crystal	symmetry	case	theory	remark	result
copper indium fluoride (CuInF4)	P-43m	at a pressure of 4 GPa	DFT (LDA)	-	volume 15.2 Å^3/atom
chromium silver mercury selenide (Cr4AgHgSe8)	F-43m	-	DFT (r2SCAN)	-	volume 22.2 Å^3/atom
sodium copper sulfide (NaCuS)	Pnma	with the lattice vectors of AgCuS	DFT-PBEsol	-	mean nearest-neighbor separation 2.451 Å; mean distance d_avg of the 2 nearest atoms from the Na site 2.907 Å
Fe9Co2Mn	P4/mmm	-	DFT-PBEsol	-	incompressibility 223 GPa
ZrPtS4	C2/m	-	rVV10	-	volume 21.6 Å^3/atom
intermetallic NiCuIn	Imma	at a pressure of 4.5 GPa	AM05	-	computed E_gap 0.00 eV
Na2CuSbS4	Amm2	+3% biaxial strain in the (001) plane	MACE-MPA-0 (machine-learned potential)	doubtful: it relaxed to a cell whose proportions differ from the given one's by over 8%	volume 25.5 Å^3/atom
hafnium iron copper phosphide (Hf4FeCuP2)	Pm	-	PET-OMat-S (machine-learned potential)	-	lowest zone-center optical phonon frequency (negative if imaginary) 93.47 cm^-1